DFT results

| compound | space group | system | method | remark | result | lab value |
|---|---|---|---|---|---|---|
| vanadium tungsten germanide V3W3Ge2 | R32 | (10-10)-oriented surface, 5.9 Å slab | r²SCAN | - | average distance from each atom to its closest neighbor 2.476 Å; film thickness measured between the outermost atomic centers 4.519 Å; smallest interatomic separation 2.394 Å | - |
| lead cadmium tin telluride Pb3CdSnTe5 | Cm | (0 1 0)-oriented surface, 4.5 Å slab | HSE | - | calculated minimum direct energy gap 1.776 eV | - |
| zirconium gallium tin carbide Zr4GaSnC2 | P-6m2 | neutral antisite Zr on the Ga sublattice, 32-atom simulation cell | HISS | - | electronic DOS in a window of about ±0.4 eV centered on the Fermi energy 0.350 states/eV per atom | - |
| Ga3Al2As3Sb2 | Cm | - | r²SCAN | - | calculated energy band gap 1.10 eV | - |
| Ta3NbC2N2 | P-6m2 | neutral vacant C site, 32 atoms per supercell, pure elements as reference | r²SCAN+SOC | doubtful: it includes the strain energy of another functional's geometry | defect formation energy 1.47 eV | - |
| TcCl3 | R-3m | I substituting for Cl (site 2 of 3), 1 in 18 | r²SCAN+rVV10 | doubtful | c-axis lattice parameter 19.73 Å | - |
| B4PAsSb2 | R3m | (11-20)-oriented surface, 3.5 Å slab | DFT-LDA | - | ionisation energy 5.43 eV | - |
| Bi3InSb2Te9 | - | neutral vacant Te site (site 7 of 9) in a sheet, 30 atoms per supercell, pure elements as reference | MS1 | doubtful: it includes the strain energy of another functional's geometry | defect formation energy 1.27 eV | - |
| Ca-Zr-Ir compound CaZrIr2 | P4/mmm | (1 1 0)-oriented surface, 11.4 Å slab | v2-sregTM | - | electronic DOS in a window of about ±0.2 eV centered on the Fermi energy 0.829 states/eV per atom | - |
| Sc5Sb4Se | I4/m | - | HISS | - | calculated energy band gap 0.00 eV | - |
| Ni-Bi compound NiBi2 | Pa-3 | Pb substitutional on Bi, 1 in every 16 substituted | r²SCAN | - | electronic DOS in a window of about ±0.4 eV centered on the Fermi energy 0.515 states/eV per atom | - |
| hafnium zirconium niobium nitride HfZrNbN3 | P-6m2 | neutral vacant N site (next to 3 Nb and 3 Zr), 48 atoms per supercell, pure elements as reference | HSE | doubtful: it includes the strain energy of another functional's geometry | defect formation energy 3.35 eV | - |
| MgCu2SnSe4 | I-42m | - | r²SCAN | - | a 5.799 Å; c-axis lattice parameter 11.42 Å | a = 5.721, c = 11.435 Å (tetragonal) |
| CeH2P2O6 | - | 2D form | r²SCAN | - | electron affinity 5.34 eV | - |
| Y-Rh-Sn compound YRh2Sn | I4/mmm | - | r²SCAN+SOC | - | electronic DOS in a window of about ±0.4 eV centered on the Fermi energy 0.432 states/eV per atom | - |
| AgBC4N4 | P-43m | P substitutional on N, 1 in every 16 substituted | GGA-PBEsol | - | substitution energy E_sub 1.67 eV | - |